{"compound": "Ta4NbV3C8", "space_group": "Pmm2", "system": "neutral Ta vacancy (site 1 of 3), 32-atom supercell, referenced to the pure elements", "method": "r2SCAN meta-GGA", "defect formation energy [eV]": 4.4}
{"compound": "Al4B3P3As4", "space_group": "R3m", "system": "neutral P vacancy (site 1 of 3), 56-atom cell, from the pure elements", "method": "DFT (PBEsol)", "remark": "doubtful", "defect formation energy [eV]": 3.2}
{"compound": "Pb3SnS2Se2", "space_group": "Pmm2", "system": "neutral S vacancy (site 1 of 2), 32-atom supercell, referenced to the pure elements", "method": "DFT (PBEsol)", "defect formation energy [eV]": 2.0}
{"compound": "YbPb", "space_group": "P4/mmm", "system": "neutral Yb vacancy, 32-atom cell, Pb-rich", "method": "SevenNet-l3i5 (machine-learned potential)", "defect formation energy [eV]": 0.6}